Computed values

At the TASK level, a silicon vacancy close to the Si(111)/SiO2 interface (1.5 Å into the Si from interface 2, Si coordination 4) (remark: one site in one model; one charge is only metastable; the defect moves or rebonds away from this site; the same calculation in HSE06 missed its lab check) shows an energy of the +2/+1 charge transition level above the valence-band maximum of silicon of -0.44 eV. At the HISS level, interstitial H near the HfSiO4/Si(001) interface (6.8 Å into the amorphous HfSiO4 from interface 1, the upper (001) face of Si against HfSiO4, bonded to 1 O at charge +1, bonded to 1 Hf at charge -1) (remark: one site in one model; the same calculation in HSE06 missed its lab check) shows an energy of the +1/-1 charge transition level above the valence-band maximum of silicon of 1.08 eV. According to HSE06, an N dangling bond backed by two Si in which S replaces the N, near the interface of Si3N4 on Si(001) (at a depth of 0.4 Å in amorphous Si3N4 from interface 1) (remark: one site in one model; one charge is only metastable; its depth differs with its charge; this method missed its lab check) has an energy of the +2/+1 charge transition level above the valence-band maximum of silicon of -0.22 eV and an energy of the +1/0 charge transition level above the valence-band maximum of silicon of -1.69 eV. According to HISS, interstitial Fe near the interface of Si4O5N2 on Si(001) (0.2 Å into the Si from interface 2, bonded to 1 N + 4 Si at charge +2, bonded to 1 N + 5 Si at charge -1) (remark: one site in one model; one charge is only metastable; includes a wider rearrangement of the stack; not converged with the cell's size) has an energy of the +2/+1 charge transition level above the valence-band maximum of silicon of -1.08 eV and an energy of the 0/-1 charge transition level above the valence-band maximum of silicon of 2.47 eV.